## BaAu2SiS4 [I222]
HSE06 results
net spin moment: 0.0 μB per atom

## PH2F3 [Cmc21]
r2SCAN+D4 results
net spin moment: 0.0 μB per atom

## LiBi2CuS4 [Cmcm]
r2SCAN+rVV10 results
net spin moment: 0.0 μB per atom

## EuO(OH) [R3m]
r2SCAN+rVV10 results
remark: the magnetic order is undecided
net spin moment: 1.5 μB per atom

## SnI4 [P-43m]
r2SCAN+rVV10 results
net spin moment: 0.0 μB per atom

## NaGdCu6O8 [Pm-3]
r²SCAN results
net spin moment: 0.0 μB per atom

## V2ZnC [P63/mmc]
r²SCAN results
net spin moment: 0.0 μB per atom

## CaGa2O4 [Fd-3m]
r2SCAN+rVV10 results
net spin moment: 0.0 μB per atom

## Rb9Ni8O17 [Imm2]
r2SCAN+U results
net spin moment: 0.3 μB per atom

## RbAu3P6 [P2/m]
r²SCAN results
net spin moment: 0.0 μB per atom

## La7Sb3As6 [Fm-3m]
r²SCAN results
net spin moment: 0.0 μB per atom

## K2Cd(N3)4 [C2/m]
r²SCAN results
net spin moment: 0.0 μB per atom